Simulation summary

Formula, System, Functional, Remark, Transition level above valence band of 4H-SiC (0/-2) [eV], Transition level below conduction band of 4H-SiC (0/-2) [eV], Transition level above valence band of amorphous SiO2 (0/-2) [eV], Transition level below conduction band of amorphous SiO2 (0/-2) [eV]
a C vacancy near the interface of SiO2 on 4H-SiC(11-20), "2.2 Å into the 4H-SiC from interface 2, at a site bonded to 4 Si", HSE06, one site in one model; one charge is only metastable; the defect moves or rebonds away from this site; this method missed its lab check, 3.27, -0.14, 5.39, 2.09